Calculated properties

DFT (r2SCAN) run on BaPd4SnAs2 (P4/mmm) finished: g(EF) = 0.48 per eV per atom
DFT (r2SCAN) run on CaMg7Ag5 (Imm2) finished: g(EF) = 0.37 per eV per atom
DFT (r2SCAN) run on SrLa3Ge8 (P-4m2) finished: g(EF) = 0.45 per eV per atom
r²SCAN+U run on Rb5Ce2Cl12 (C2/m) finished: g(EF) = 0.58 per eV per atom